Simulation summary

## Pb, (0001) film, about 15 Å thick, with Sn for the outermost Pb
PBE results
remark: doubtful
height between the outermost atoms: 11.38 Å

## NbS2, neutral Nb vacancy in a sheet, 36-atom cell
PBEsol results
height between the outermost atoms: 3.290 Å
mean outward shift of the defect site's first shell of neighbours: 0.149 Å
largest shift of a host atom: 0.149 Å

## Hf₂SSe₂Te, substitutional Nb on the Hf site (Nb(Hf)) (next to 2 S, 2 Se and 2 Te) in a sheet, 8.33% Nb doping
r²SCAN results
height between the outermost atoms: 3.389 Å
mean distance from the doped site to its 6 nearest neighbours: 2.657 Å
change in area per atom: -1.224 %

## GeAsSe, neutral As vacancy in a sheet, 24-atom cell
PBEsol results
height between the outermost atoms: 3.717 Å
mean outward shift of the defect site's first shell of neighbours: -0.036 Å
largest shift of a host atom: 0.832 Å

## antimony(III) telluride (Sb₂Te₃), substitutional P on the Te site (P(Te)) (3-fold site) in a sheet, 3.7% P doping
PBE results
height between the outermost atoms: 7.470 Å
mean distance from the doped site to its 3 nearest neighbours: 2.644 Å
change in area per atom: -1.339 %

## NbWS₂Se₂, neutral Se monovacancy (V(Se)) (next to 2 Nb and 1 W) in a sheet, 36 atoms per supercell
PBEsol results
height between the outermost atoms: 3.291 Å
mean outward shift of the defect site's first shell of neighbours: 0.143 Å
largest shift of a host atom: 0.292 Å

## lithium hydroxide (LiOH) (space group P4/nmm), 2D sheet, 2-layer
r2SCAN+D3(BJ) results
remark: doubtful
height between the outermost atoms: 7.762 Å
mean spacing of the layers: 4.157 Å

## GeBi₂Te₄, neutral Bi on the Ge site (Bi(Ge)) in a sheet, supercell of 28 atoms at an in-plane biaxial strain of +3%
PBE results
height between the outermost atoms: 11.10 Å
mean outward shift of the defect site's first shell of neighbours: 0.195 Å
largest shift of a host atom: 0.195 Å